First-principles data

Task: estimate the rev-vdW-DF2//r2SCAN+rVV10 result for HfCl4 adsorbed on a full inhibitor layer of butanoic acid (bound by nPrCOOH → C4H7O2* + ½ H2; 6.1 per nm²), less one molecule per cell, on bare Cu(111) (1.48 nm² cell) (remark: not checked against measurements; it binds more strongly between the inhibitors).
Answer: molecular adsorption energy (negative if bound) -0.29 eV

Q: What does rev-vdW-DF2//r2SCAN+rVV10 give for bis(cyclopentadienyl)dimethylhafnium adsorbed on a full inhibitor layer of bis(dimethylamino)dimethylsilane (bound by SiMe2(NMe2)2 → SiC6H17N2* + ½ H2; 1.9 per nm²), less one molecule per cell, on bare (0001) face of ruthenium (slab cell with a surface area of 1.57 nm²) (remark: not checked against measurements)?
A: The molecular adsorption energy (negative if bound) is -1.24 eV.

Task: estimate the optB88-vdW//r2SCAN+rVV10 result for (cyclopentadienyl)tris(dimethylamido)hafnium adsorbed on hydroxylated wurtzite ZnO(0001), with 5.6 bridging OH per nm² (1.08 nm² cell) (remark: not checked against measurements; a lower, reacted state exists; includes a rearrangement of the surface; the adsorbed molecule has a nearly broken bond; the polar slab has an unscreened field).
Answer: molecular adsorption energy (negative if bound) -2.21 eV

Task: estimate the HSE06-D3(BJ)//r2SCAN+rVV10 result for HfCl4 adsorbed on a full inhibitor layer of 3-hexyne (bound by hexyne + H* → C6H11*; 2.7 per nm²) on amorphous WO3 with 4.1 OH per nm² (a model of tungsten's native oxide) (1.46 nm² cell) (remark: not checked against measurements; one patch of a glass that a learned potential made).
Answer: molecular adsorption energy (negative if bound) -0.57 eV